First-principles data

## orthorhombic Mg2Al (Cmcm, no. 63)
r2SCAN meta-GGA results
formation energy: 0.0 eV per atom

## tetragonal NaSr3Pd (I4mm, no. 107)
HSE06 hybrid DFT results
C33: 16.86 GPa
C44: 6.06 GPa
polycrystalline Poisson's ratio ν (Hill average): 0.269
polycrystalline P-wave velocity: 2.857 km s⁻¹
speed of sound (shear waves, polycrystal): 1.606 km s⁻¹
Debye temperature ΘD from the average sound velocity: 150.3 K

## Pb3S2Te (Immm)
DFT-LDA results
cell volume per atom: 27 Å^3/atom

## triclinic AlSeF (P-1, no. 2)
HSE06+D3(BJ) results
calculated lowest direct band-gap energy E_dir: 4.266 eV

## BaPbPCl (R3m)
optB88-vdW results
bulk modulus B: 29 GPa

## trigonal Hf4ZrS5Se5 (P3m1, no. 156)
rVV10 results
remark: doubtful: the gap is so narrow that the bands may be inverted
conduction-band effective mass: 0.64 m_e

## rhombohedral Mg2ZrTiO6 (R3, no. 146), (11-20)-plane biaxial strain: +2.4%
HSE06 hybrid DFT results
calculated lowest direct band-gap energy E_dir: 5.166 eV

## tetragonal Pb2ZrO4 (I4/mmm, no. 139), at a pressure of 12 GPa
M06-HF results
calculated band gap: 8.9 eV

## SbB4P5 (R3m)
GFN1-xTB (tight binding) results
calculated band gap: 0.0 eV

## LaY3Si4 (Amm2), Amm2 order with 50% unlike pairs
r2SCAN meta-GGA results
ρ: 4.688 g/cc
mean nearest-neighbour (NN) spacing: 2.741 angstrom

## tetragonal FeAu9Cu2 (P4/mmm, no. 123)
EAM (force field) results
VRH shear modulus G: 40.51 GPa
VRH-averaged elastic modulus E: 112.3 GPa
C11: 196.4 GPa
C12: 150.0 GPa
C13: 149.0 GPa
C33: 195.0 GPa

## orthorhombic Ti6Fe5Al (Immm, no. 71), at a pressure of 12 GPa
EAM (force field) results
cell volume per atom: 13 Å^3/atom

## tetragonal Ti4O5 (I4/m, no. 87), (100)-plane biaxial strain: -1%
HSE06 hybrid DFT results
DOS within ~0.2 eV of EF: 0.322 states/eV per atom
total energy per atom referenced to zero strain: -4.766 meV/atom
average of the two in-plane principal stresses (tension taken as positive): 0.709 GPa

## cubic MgZrCo2 (Fm-3m, no. 225), (110)-plane biaxial strain: +4.5%
rSCAN results
DOS within ~0.2 eV of EF: 0.364 states/eV per atom
mean Fermi speed: 3.168 10⁵ m/s

## tetragonal MoZrTi2O8 (P422, no. 89), at a pressure of 4.5 GPa
CHGNet 0.3.0 (machine-learned potential) results
cell volume per atom: 10 Å^3/atom

## LaRhSi2 (Cmcm)
r²SCAN-L results
DOS within ~0.2 eV of EF: 0.540 states/eV per atom